Calculated properties

Within r²SCAN+rVV10 on rev-vdW-DF2 geometries, an ordered monolayer of the thiol C6HF5S (R-SH → RS* + H*, R = pentafluorophenyl, H* on a surface anion) on clean AlN(10-10) (2.59 molecules per square nanometre, with 2 in the computational cell) (remark: not checked against measurements) is found to have a reaction energy per molecule relative to the uncoated surface and gas-phase molecules (negative = favorable) of -3.85 eV.

An ordered monolayer of the carboxylic acid C12H22O2 (R-COOH → RCOO* + H*, R = undec-10-enyl, H* on a surface anion) on clean monoclinic HfO2(001) (3.79 molecules per square nanometre, with 1 in the computational cell) was studied in BEEF-vdW on rev-vdW-DF2 geometries (remark: not checked against measurements; the surface may rebuild to a lower form; includes a rearrangement of the surface), where its reaction energy per molecule relative to the uncoated surface and gas-phase molecules (negative = favorable) equals -2.39 eV.

An ordered monolayer of the phosphonic acid C18H39O3P (R-PO(OH)2 → RPO3H* + H*, R = octadecyl, H* on a surface anion) on clean monoclinic ZrO2(001) (3.73 molecules per square nanometre, with 1 in the computational cell) was studied in BEEF-vdW on rev-vdW-DF2 geometries (remark: not checked against measurements; the surface may rebuild to a lower form; includes a rearrangement of the surface), where its reaction energy per molecule relative to the uncoated surface and gas-phase molecules (negative = favorable) equals -3.63 eV.

Within BEEF-vdW on rev-vdW-DF2 geometries, an ordered monolayer of the alkyne C10H18 (R-C≡CH → RCC* + ½ H2, R = octyl) on clean Ag(111) (4.63 molecules per square nanometre, with 1 in the computational cell) (remark: not checked against measurements) is found to have a reaction energy per molecule relative to the uncoated surface and gas-phase molecules (negative = favorable) of -0.16 eV and a work function of the bare surface of 4.64 eV.

An ordered monolayer of the carboxylic acid C13H10O2 (R-COOH → RCOO* + ½ H2, R = biphenyl-4-yl) on clean RuAl(110) (3.19 molecules per square nanometre, with 2 in the computational cell) was studied in rev-vdW-DF2 (remark: not checked against measurements; r2SCAN+rVV10's magnetism here may be an artefact), where its reaction energy per molecule relative to the uncoated surface and gas-phase molecules (negative = favorable) equals -1.87 eV, its SAM formation energy per area vs the unfunctionalized surface and gas-phase precursor (favorable when negative) equals -6.0 eV/nm² and its work function of the bare surface equals 4.96 eV.

Within optB88-vdW on rev-vdW-DF2 geometries, an ordered monolayer of the amine C6H7N (R-NH2 → RNH2*, R = phenyl) on bare Cu(100) (4.51 molecules per nm², 2 per cell) (remark: not checked against measurements; not every molecule is bonded to the surface) is found to have a reaction energy per molecule relative to the uncoated surface and gas-phase molecules (negative = favorable) of -1.08 eV.

Within optB88-vdW on rev-vdW-DF2 geometries, an ordered monolayer of the thiol C11H24OS (R-SH → RS* + ½ H2, R = 11-hydroxyundecyl) on clean Rh(111) (5.36 molecules per square nanometre, with 1 in the computational cell) (remark: not checked against measurements) is found to have a reaction energy per molecule relative to the uncoated surface and gas-phase molecules (negative = favorable) of -3.06 eV.

An ordered monolayer of the alkene C6H12 (C-H* + R-CH=CH2 → C-CH2CH2R*, R = butyl) on diamond(111), with one H on each top C atom (3.65 molecules per nm², 1 per cell) was studied in BEEF-vdW on rev-vdW-DF2 geometries (remark: not checked against measurements), where its reaction energy per molecule relative to the uncoated surface and gas-phase molecules (negative = favorable) equals -0.18 eV.